Simulation summary

| Compound | Symmetry | Case | Theory | Result |
|---|---|---|---|---|
| Sr2RuN2 | I4/mmm | - | SCAN+rVV10 | calculated band-gap energy 0.00 eV |
| SiGe7 | P-4m2 | external pressure of 2 GPa | DFT-HSE06 | lowest zone-center optical phonon frequency (negative if imaginary) 74.58 1/cm |
| Mn3HgTe4 | P1 | under uniaxial strain of -3% in the [010] direction | DFT-PBEsol | V/N 30.0 Å3/atom |
| Cu2GeS3 | Imm2 | - | EV93 | mean density of states in a window of roughly ±0.2 eV centred on EF 0.065 states/eV per atom |